Calculated properties

SiO2 on Si0.75Ge0.25(110) strained to Si, Si dangling bond (backed by three Si, a centre of the Pb family) with added O near the interface, 0.8 Å into the Si0.75Ge0.25 from interface 2 | HSE06 (remark: one site in one model; a lower structure may be missing; the passivant also bonds to other atoms; the defect moves or rebonds away from this site; this method missed its lab check) | +1/0 CTL relative to the Si0.75Ge0.25 VBM: 0.32 eV
B on Si's site with added H near the interface of pseudomorphic Si0.75Ge0.25 on Si(001), in the silicon, 3.4 Å away from interface 1 | r2SCAN (remark: one site in one model; one charge is only metastable; the passivant doesn't stay bonded at the defect; the same calculation in HSE06 missed its lab check) | 0/-1 CTL relative to the Si0.75Ge0.25 VBM: 1.41 eV | 0/-2 CTL relative to the Si0.75Ge0.25 VBM: 0.84 eV
O at an interstitial site near the interface between HfO2/SiO2 and strained Si0.75Ge0.25(001) (in-plane lattice parameter of Si), 0.0 Å into the Si0.75Ge0.25 from interface 1, the upper (001) face of Si0.75Ge0.25 against SiO2, bonded to 2 Si at charge 0, bonded to 2 Si at charge -2 | HSE06 (remark: one site in one model; one charge is only metastable; its rebonding leaves an atom further out short of a bond; not converged with the cell's size; this method missed its lab check) | -1/-2 CTL relative to the Si0.75Ge0.25 VBM: 1.01 eV | conduction band minimum of Si0.75Ge0.25 minus the (-1/-2) charge transition level: -0.10 eV | (-1/-2) charge transition level above the VBM of amorphous SiO2: 5.23 eV | E_CBM(a-SiO2) − ε(-1/-2): 2.24 eV | (-1/-2) charge transition level above the VBM of amorphous HfO2: 4.47 eV | E_CBM(a-HfO2) − ε(-1/-2): 1.09 eV